Crystal  Case  Functional  Remark  Core-level Ga 2p binding-energy shift (relative to its element's mean in the defect-free film) [eV]
amorphous indium gallium oxide with an atomic In:Ga ratio of 1:2  Ga atom (with a share of the trapped electrons; neighbours O at 1.82, 1.88 and 1.90 Å; nearest metal In at 2.58 Å; 1.65 Å from the defect) at an O vacancy with one H 3.6 Å away (charge -1; as H on metal; the missing O was bonded to 1 In and 2 Ga; the metals nearest to the vacant site are In at 1.5 Å, Ga at 1.7 Å, In at 2.5 Å, Ga at 3.0 Å and Ga at 3.3 Å)  HSE06 ΔSCF on r²SCAN geometries  not checked against measurements; a learned potential made the glass; metals trap two of the electrons, and in HSE06 such forms are almost never as stable as charge +1; without the cell's charged background, about 0.2 eV higher per unit of positive charge  -0.89
amorphous In-Ga oxide (In:Ga = 1:5)  Ga atom (with a share of the trapped electrons; neighbours O at 1.90, 1.90 and 1.94 Å; nearest metal Ga at 2.65 Å; 1.55 Å from the defect) at an O vacancy (charge 0; the missing O was bonded to 3 Ga; nearest metals Ga at 1.5 Å, Ga at 1.6 Å, Ga at 2.1 Å, Ga at 3.3 Å and Ga at 3.4 Å)  HSE06 ΔSCF on r²SCAN geometries  not checked against measurements; a learned potential made the glass  -0.19
amorphous In-Ga-Zn oxide (In:Ga:Zn = 10:1:1)  Ga atom (neighbours O at 1.83, 1.84, 1.86 and 1.87 Å; nearest metal In at 3.21 Å), defect-free, quenched sample 7  LAK ΔSCF on r²SCAN geometries  not checked against measurements; a learned potential made the glass  -0.12
amorphous-phase Ga<sub>2</sub>O<sub>3</sub>  Ga atom (with a share of the trapped electrons; neighbours O at 1.83, 1.89 and 1.95 Å; nearest metal Ga at 2.52 Å; 1.42 Å from the defect) at an O vacancy (charge 0; the missing O was bonded to 3 Ga; nearest metals Ga at 1.4 Å, Ga at 1.8 Å, Ga at 2.2 Å, Ga at 2.8 Å and Ga at 3.0 Å)  HSE06 ΔSCF on r²SCAN geometries  not checked against measurements; a learned potential made the glass  -0.24